Computed values

non-spin-polarized r²SCAN+rVV10//rev-vdW-DF2 predicts that the decomposition of *CHCHCHCHCH to *CHCHCH and *C$_2$H$_2$ over CoSi$_2$(110) (remark: the same calculation in rev-vdW-DF2 missed its lab check; these minima needn't be the lowest) has a forward barrier height from the neighboring reactant-side minimum to the saddle point of 0.605 eV and an E$_{TS}$ − E(local minimum just after the TS) of 1.096 eV. PBEsol gives the open step along [11-2] on the (111) surface of NiSi2 (fluorite structure, unreconstructed, terrace ending in a whole Si-Ni-Si layer, one layer high, from the vicinal (597) surface with terraces 13.3 Å wide, second lowest-energy edge termination in PBEsol at midway chemical potentials, whose least coordinated atom is Si with 5 neighbours, with 1 more Si atom per period than the crystal and its terraces would have) (remark: the same calculation in r2SCAN+rVV10 missed its lab check) a ledge energy per edge period with μ at the mean of its pure-element bounds of 1174 meV, a formation energy per unit length of step edge (chemical potentials centered between the pure-element bounds) of 177.9 meV/Å, an E$_{step}$ per period (Ni-rich, μ_Ni = μ of pure Ni) of 1513 meV and an E$_{step}$ per period (Si-rich, μ_Si = μ of pure Si) of 836 meV.